| Formula | Symmetry | Theory | Result |
|---|---|---|---|
| monoclinic Tl2CdTe2O6 | No. 12 | r2SCAN+rVV10 | effective hole mass for density of states calculations 2.8 mₑ; effective valence band density of states (300 K) 1.2e+20 cm^-3; E(VB) − E(VB−1) 0.39 eV |
| monoclinic NiAgCl4 | No. 10 | r2SCAN+U+rVV10 | effective hole mass for density of states calculations 2.9 mₑ; effective valence band density of states (300 K) 1.3e+20 cm^-3; splitting between the top valence band and the next same-spin band 0.06 eV |
| orthorhombic CdN4H12B6O10 | No. 43 | r2SCAN+rVV10 | effective hole mass for density of states calculations 3.8 mₑ; effective valence band density of states (300 K) 1.8e+20 cm^-3; E(VB) − E(VB−1) 0.00 eV |
| triclinic Rh2NiF12 | No. 2 | r2SCAN+U+rVV10 | effective hole mass for density of states calculations 19 mₑ; effective valence band density of states (300 K) 2.1e+21 cm^-3; splitting between the top valence band and the next same-spin band 0.00 eV |
| monoclinic ZnBiO2Cl | No. 11 | r2SCAN+rVV10 | effective hole mass for density of states calculations 3.8 mₑ; effective valence band density of states (300 K) 1.8e+20 cm^-3; E(VB) − E(VB−1) 0.00 eV |
| monoclinic Ge3AsP2 | No. 12 | r2SCAN+rVV10 | effective hole mass for density of states calculations 0.86 mₑ; effective valence band density of states (300 K) 2e+19 cm^-3; E(VB) − E(VB−1) 0.51 eV |
| monoclinic ZrHfSe6 | No. 6 | r2SCAN+rVV10 | effective hole mass for density of states calculations 1.7 mₑ; effective valence band density of states (300 K) 5.4e+19 cm^-3; E(VB) − E(VB−1) 0.00 eV |
| monoclinic RhICl2 | No. 12 | r2SCAN+rVV10 | effective hole mass for density of states calculations 1.6 mₑ; effective valence band density of states (300 K) 5e+19 cm^-3; E(VB) − E(VB−1) 0.66 eV |
| SiSe | Cmc21 | r2SCAN+rVV10 | effective hole mass for density of states calculations 1.8 mₑ; effective valence band density of states (300 K) 6.2e+19 cm^-3; E(VB) − E(VB−1) 1.42 eV |
| TlPaOBr4 | C2/m | r2SCAN+rVV10 | effective hole mass for density of states calculations 3.7 mₑ; effective valence band density of states (300 K) 1.8e+20 cm^-3; E(VB) − E(VB−1) 0.21 eV |
| orthorhombic RbBr·H2O | No. 51 | r2SCAN+rVV10 | effective hole mass for density of states calculations 3.9 mₑ; effective valence band density of states (300 K) 1.9e+20 cm^-3; E(VB) − E(VB−1) 0.05 eV |
| monoclinic UBr2Cl2 | No. 12 | r2SCAN+rVV10 | effective hole mass for density of states calculations 12 mₑ; effective valence band density of states (300 K) 1e+21 cm^-3; splitting between the top valence band and the next same-spin band 0.01 eV |
| monoclinic SrTlPO4 | No. 11 | r2SCAN+rVV10 | effective hole mass for density of states calculations 15 mₑ; effective valence band density of states (300 K) 1.5e+21 cm^-3; E(VB) − E(VB−1) 0.00 eV |
| monoclinic InTe | No. 12 | r2SCAN+rVV10 | effective hole mass for density of states calculations 0.59 mₑ; effective valence band density of states (300 K) 1.1e+19 cm^-3; E(VB) − E(VB−1) 0.73 eV |
| monoclinic FePS3 | No. 12 | r2SCAN+rVV10 | effective hole mass for density of states calculations 8.8 mₑ; effective valence band density of states (300 K) 6.6e+20 cm^-3; splitting between the top valence band and the next same-spin band 0.03 eV |
| orthorhombic InMnYS3 | No. 62 | r2SCAN+rVV10 | effective hole mass for density of states calculations 1.3 mₑ; effective valence band density of states (300 K) 3.5e+19 cm^-3; splitting between the top valence band and the next same-spin band 0.00 eV |
| monoclinic ZrPbCl6 | No. 12 | r2SCAN+rVV10 | effective hole mass for density of states calculations 2.1 mₑ; effective valence band density of states (300 K) 7.5e+19 cm^-3; E(VB) − E(VB−1) 0.40 eV |
| ZrSeS | Pmn21 | r2SCAN+rVV10 | effective hole mass for density of states calculations 0.66 mₑ; effective valence band density of states (300 K) 1.3e+19 cm^-3; E(VB) − E(VB−1) 0.01 eV |
| orthorhombic AgSbSBr2 | No. 63 | r2SCAN+rVV10 | effective hole mass for density of states calculations 1.2 mₑ; effective valence band density of states (300 K) 3.5e+19 cm^-3; E(VB) − E(VB−1) 0.48 eV |
| Th(SO4)(TeO3) | P21/c | r2SCAN+rVV10 | effective hole mass for density of states calculations 12 mₑ; effective valence band density of states (300 K) 1.1e+21 cm^-3; E(VB) − E(VB−1) 0.00 eV |
| ScBr3 | C2/m | r2SCAN+rVV10 | effective hole mass for density of states calculations 2.4 mₑ; effective valence band density of states (300 K) 9.5e+19 cm^-3; E(VB) − E(VB−1) 0.02 eV |
| triclinic AlKH4P4O14 | No. 2 | r2SCAN+rVV10 | effective hole mass for density of states calculations 8.0 mₑ; effective valence band density of states (300 K) 5.7e+20 cm^-3; E(VB) − E(VB−1) 0.11 eV |
| monoclinic PbCaBr4 | No. 10 | r2SCAN+rVV10 | effective hole mass for density of states calculations 2.3 mₑ; effective valence band density of states (300 K) 8.6e+19 cm^-3; E(VB) − E(VB−1) 0.51 eV |
| monoclinic ErCl3 | No. 12 | r2SCAN+rVV10 | effective hole mass for density of states calculations 3.2 mₑ; effective valence band density of states (300 K) 1.4e+20 cm^-3; E(VB) − E(VB−1) 0.19 eV |